When the gas-phase ligand exchange Ru(CH3)Cp(CO)2 + Si2H6 → RuHCp(CO)2 + CH3SiH2SiH3 is calculated with ωB97X-D3(BJ), the Δ‡S at 298 K and 1 bar (singlet PES, referenced to separated reactants) is -175.8 J/(mol K) and the ΔZPE‡ (singlet, relative to separated reactants) is 5.2 kJ/mol.